DFT results

Q: What does r2SCAN give for mode I cleavage on (101) in RuO2 (space group P42/mnm, no. 136) (rutile phase, oxygen termination on both faces, cut through a 0.99 Å interlayer gap) (remark: alternating moments, which are left out, would lower it)?
A: The rigid separation energy (at a rigid opening of 1.05 Å) is 2.939 J/m², the rigid separation energy (at a rigid opening of 1.4 Å) is 3.366 J/m², the rigid separation energy (at a rigid opening of 1.9 Å) is 3.656 J/m², the rigid separation energy (at a rigid opening of 2.6 Å) is 3.806 J/m², the rigid separation energy (at a rigid opening of 3.6 Å) is 3.861 J/m² and the rigid separation energy (rigidly separated, far apart) is 3.868 J/m².

Task: estimate the r2SCAN result for cleavage along a (100) plane decorated with O interstitials in TiN (space group Fm-3m, no. 225) (2.79 O/nm² (1 per 4 in-plane primitive cells), charge-neutral cell, cleaved between planes 2.12 Å apart, Ti and N in the outermost layer of both faces).
Answer: rigid separation energy (at a rigid opening of 0.25 Å) 0.238 J/m², rigid separation energy (at a rigid opening of 0.45 Å) 0.582 J/m², rigid separation energy (at a rigid opening of 0.5 Å) 0.672 J/m², rigid separation energy (at a rigid opening of 0.65 Å) 0.942 J/m², rigid separation energy (at a rigid opening of 0.9 Å) 1.346 J/m² and rigid separation energy (at a rigid opening of 1.4 Å) 1.919 J/m²

Task: estimate the r2SCAN result for cleavage through a sheet of Nb on Rh sites in the (111) plane of Rh (space group Fm-3m) (4.0 Nb per nm² or 1 per 4 primitive cells of the plane, neutral cell, cut between atomic planes 2.19 Å apart) (remark: r2SCAN probably overstates the clean faces' magnetism).
Answer: rigid separation energy (at a rigid opening of 2.2 Å) 4.504 J/m² and rigid separation energy (rigidly separated, far apart) 4.876 J/m²

Q: What does PBEsol give for cleavage through a sheet of interstitial H in the (100) plane of Fe (space group Im-3m) (3.22 H per nm² or 1 per 4 primitive cells of the plane, neutral cell, cut between atomic planes 1.39 Å apart)?
A: The rigid separation energy (at a rigid opening of 0.25 Å) is 0.390 J/m², the rigid separation energy (at a rigid opening of 0.45 Å) is 1.059 J/m², the rigid separation energy (at a rigid opening of 0.6 Å) is 1.643 J/m², the rigid separation energy (at a rigid opening of 0.65 Å) is 1.841 J/m², the rigid separation energy (at a rigid opening of 0.9 Å) is 2.786 J/m² and the rigid separation energy (at a rigid opening of 1.4 Å) is 4.162 J/m².